First-principles data

surface step SiH$_{3}$CH$_{3}$* → CH$_{3}$* + SiH$_{3}$* on Si-terminated tetragonal MoSi$_{2}$(112) with a preadsorbed C$_{6}$H$_{6}$ coverage of 1.8 nm⁻², 1.65 nm² of surface per periodic cell by r2SCAN+rVV10//rev-vdW-DF2 (remark: the same calculation in rev-vdW-DF2 missed its lab check on clean surfaces' barriers; the clean surface was searched harder than the layer; the clean surface's cell may differ in width) -> TS energy shift, covered minus clean surface, gas-referenced 0.32 eV
elementary step Zn(C$_{2}$H$_{5}$)$_{2}$* → Zn(C$_{2}$H$_{5}$)* + C$_{2}$H$_{5}$* on Ru(0001) at an Zn precoverage of 15.7 nm⁻², 1.02 nm² of surface per periodic cell by rev-vdW-DF2 (remark: this method missed its lab check on clean surfaces' barriers; the clean surface's value is doubtful) -> TS energy shift, covered minus clean surface, gas-referenced 0.85 eV
Ir(CH$_{2}$CHCH$_{2}$)$_{3}$* → Ir(CH$_{2}$CHCH$_{2}$)$_{2}$(CH$_{2}$CCH$_{2}$)* + H* on Ir(111) precovered with 1.9 CH$_{2}$CHCH$_{2}$/nm², 1.61 nm² of surface per periodic cell by rev-vdW-DF2 (remark: this method missed its lab check on clean surfaces' barriers; it binds differently on the clean surface) -> TS energy shift, covered minus clean surface, gas-referenced 0.32 eV
reaction AlH(CH3)2* → Al(CH3)2* + H* on Al-terminated RuAl(100) precovered with 1.9 chd per nm², 1.61 nm² cell, chd: 1,3-cyclohexadiene by r2SCAN+rVV10//rev-vdW-DF2 (remark: the same calculation in rev-vdW-DF2 missed its lab check on clean surfaces' barriers; the program warned about an electronic state; the clean surface's cell may differ in width) -> TS energy shift, covered minus clean surface, gas-referenced -0.11 eV